According to DFT (PBEsol), YScIn2N4 (P4mm) (-1% biaxial strain in the (001) plane) has a min. optical phonon freq. at Γ (imag. as negative) of 102.0 cm^-1. According to PET-OMat-S (machine-learned potential), ScBrI2 (P2_1/m, No. 11) (remark: doubtful: it relaxed to a cell whose proportions differ from the given one's by over 8%) has a min. optical phonon freq. at Γ (imag. as negative) of 11.37 cm^-1. According to HSE06 hybrid DFT, SrCaPtCu (F-43m, No. 216) has a min. optical phonon freq. at Γ (imag. as negative) of 54.65 cm^-1. At the rev-vdW-DF2 level, KRhSe2 (R3m, No. 160) (biaxially strained by +1.5% in the (0001) plane) shows a min. optical phonon freq. at Γ (imag. as negative) of 100.6 cm^-1. According to HSE12s, MnPt2 (Immm, No. 71) (remark: not the ground state) has a min. optical phonon freq. at Γ (imag. as negative) of 80.20 cm^-1. At the DFT (PBEsol) level, CsNaNb2O6 (Pm, No. 6) (remark: doubtful: it relaxed to a cell whose proportions differ from the given one's by over 8%) shows a min. optical phonon freq. at Γ (imag. as negative) of 79.39 cm^-1, an average electronic part of the relative permittivity of 4.370 and a n_avg (long-wavelength limit, mean over directions) of 2.091. According to MACE-MPA-0 (machine-learned potential), rock-salt indium monotelluride (biaxially strained by +1.2% in the (111) plane) has a min. optical phonon freq. at Γ (imag. as negative) of 62.98 cm^-1. At the PET-MAD-S 1.6 (machine-learned potential) level, RbBrF2 (R-3m) shows a min. optical phonon freq. at Γ (imag. as negative) of 71.59 cm^-1. According to r2SCAN meta-GGA, Hg3SSe2 (Imm2, No. 44) has a min. optical phonon freq. at Γ (imag. as negative) of 17.88 cm^-1. At the EAM (force field) level, PdAl (Pmmn) (on the lattice of NiAl) (remark: doubtful: it relaxed to a cell whose proportions differ from the given one's by over 8%) shows a min. optical phonon freq. at Γ (imag. as negative) of 121.7 cm^-1. At the rVV10 level, ZrV2S4Se2 (P-3m1, No. 164) shows a min. optical phonon freq. at Γ (imag. as negative) of 27.70 cm^-1. At the DFT (PBEsol) level, SrGaSi (I41md) shows a min. optical phonon freq. at Γ (imag. as negative) of 75.62 cm^-1, a phonon resistivity ρph perpendicular to c at room temperature of 71.89 uOhm cm, a ρph(300 K) along c of 67.52 uOhm cm, an electron-phonon coupling strength λ of 1.065 and a mean free path le of conduction electrons at room temperature of 2.779 nm. At the optB88-vdW level, MgRhZnGa (F-43m, No. 216) shows a min. optical phonon freq. at Γ (imag. as negative) of 112.1 cm^-1. According to r2SCAN meta-GGA, SrIrCuZn (R3m, No. 160) has a min. optical phonon freq. at Γ (imag. as negative) of 62.63 cm^-1. At the HSE06 hybrid DFT level, LaAg2GeSi (I4mm, No. 107) (biaxially strained by +2.4% in the (001) plane) shows a min. optical phonon freq. at Γ (imag. as negative) of 72.59 cm^-1. According to DFT (PBEsol), InGa3AsSb3 (R3m, No. 160) (ε_biax = -4.5% in the (0001) plane, all other strains zero) has a min. optical phonon freq. at Γ (imag. as negative) of 22.54 cm^-1.